DFT results

Compound	Case	Theory	Remark	Result
elementary reaction Al(CH3)2Cl(ads) + ZrCl4(ads) → Al(CH3)2Cl2(ads) + ZrCl3(ads) on the Al-terminated (110) surface of ZrAl3 (D0_23)	-	harmonic transition-state theory on RPBE//rev-vdW-DF2	the saddle is only one stage's, and another may be higher; DFT didn't follow the whole path	log10 of the forward rate constant in s⁻¹ at 200 °C, per site at unit coverages 2.7; log10 of the forward rate constant in s⁻¹ at 300 °C, per site at unit coverages 4.7; log10 of the forward rate constant in s⁻¹ at 400 °C, per site at unit coverages 6.1; log10 of the reverse rate constant in s⁻¹ at 300 °C, per site at unit coverages 7.7
breakdown of Ru(CH2CHCHCH2)(CO)3 already adsorbed on ruthenium (0001) into Ru(CH2CHCHCH2)(CO)2* and CO*	-	harmonic transition-state theory on optB88-vdW//rev-vdW-DF2	the same calculation in rev-vdW-DF2 missed its lab check on barriers; a ligand is bound by another atom than usual	log₁₀ of the forward rate constant k_f (s⁻¹) at 200 °C 6.7; log₁₀ of the forward rate constant k_f (s⁻¹) at 300 °C 8.0; log₁₀ of the forward rate constant k_f (s⁻¹) at 400 °C 8.9
the reaction HCHO* → HCO* + H* on Ir(111) precovered with 2.9 PF3 per nm²	1.03 nm² cell	harmonic transition-state theory on RPBE//rev-vdW-DF2	the saddle is mainly another motion than the bond's breaking	log₁₀ of the forward rate constant k_f (s⁻¹) at 200 °C 12.2; log₁₀ of the forward rate constant k_f (s⁻¹) at 300 °C 12.3; log₁₀ of the forward rate constant k_f (s⁻¹) at 400 °C 12.4; log10 of the reverse rate constant in s⁻¹ at 300 °C, per site at unit coverages 5.4
SiH3N(CH3)2* dissociation to SiH2N(CH3)2* + H* over Si-precovered, Si-terminated TaSi2(10-12) (11.8 adatoms/nm²)	1.53 nm² cell	harmonic transition-state theory on optB88-vdW//rev-vdW-DF2	the same calculation in rev-vdW-DF2 missed its lab check on clean surfaces' barriers; the saddle has no imaginary mode on a rigid slab; may be too fast, as any rise to the separated fragments isn't counted	log₁₀ of the forward rate constant k_f (s⁻¹) at 200 °C 4.7; log₁₀ of the forward rate constant k_f (s⁻¹) at 300 °C 5.9; log₁₀ of the forward rate constant k_f (s⁻¹) at 400 °C 6.8; common logarithm of the reaction probability per molecule striking the surface from the gas at 300 °C -2.9
bond scission of adsorbed Mo(CH2CHCHCH2)2 that gives Mo(CH2CHCHCH2)(CH2CHCCH2)* and H* on molybdenum (110)	-	harmonic transition-state theory on r2SCAN+rVV10//rev-vdW-DF2	the same calculation in rev-vdW-DF2 missed its lab check on barriers	log₁₀ of the forward rate constant k_f (s⁻¹) at 200 °C 7.7; log₁₀ of the forward rate constant k_f (s⁻¹) at 300 °C 8.7; log₁₀ of the forward rate constant k_f (s⁻¹) at 400 °C 9.4; log10 of the reverse rate constant in s⁻¹ at 300 °C, per site at unit coverages 4.6
the reaction Ni(cyclo[CCHCHCHCH])(CH2CHCH2)* → Ni(CH2CHCH2)* + cyclo[CCHCHCHCH]* on Ni-terminated δ-Ni2Si(100) (axes b < a < c)	-	harmonic transition-state theory on rev-vdW-DF2	this method missed its lab check on barriers; an adsorbate's ring lies on the surface, and has nearly left its metal	log₁₀ of the forward rate constant k_f (s⁻¹) at 200 °C 7.5; log₁₀ of the forward rate constant k_f (s⁻¹) at 300 °C 8.4; log₁₀ of the forward rate constant k_f (s⁻¹) at 400 °C 9.1
bond scission of adsorbed Al(CH3)F that gives Al(CH3)* and F* on rhodium (100)	-	harmonic transition-state theory on r2SCAN+rVV10//rev-vdW-DF2	the same calculation in rev-vdW-DF2 missed its lab check on barriers	log₁₀ of the forward rate constant k_f (s⁻¹) at 200 °C 0.4; log₁₀ of the forward rate constant k_f (s⁻¹) at 300 °C 2.7; log₁₀ of the forward rate constant k_f (s⁻¹) at 400 °C 4.3; log10 of the reverse rate constant in s⁻¹ at 300 °C, per site at unit coverages 9.8
the reaction NiCl2* + Al* → AlCl* + NiCl* on Ni(111)	-	harmonic transition-state theory on optB88-vdW//rev-vdW-DF2	the same calculation in rev-vdW-DF2 missed its lab check on barriers; the saddle is only one stage's, and another may be higher; a lower minimum lies just before the saddle; DFT didn't follow the whole path	log10 of the forward rate constant in s⁻¹ at 200 °C, per site at unit coverages 13.0; log10 of the forward rate constant in s⁻¹ at 300 °C, per site at unit coverages 13.1; log10 of the forward rate constant in s⁻¹ at 400 °C, per site at unit coverages 13.1